First-principles data

Within an optimally tuned hybrid with spin-orbit coupling, KScSe2 (R-3m) is found to have a calculated band gap of 2.8 eV.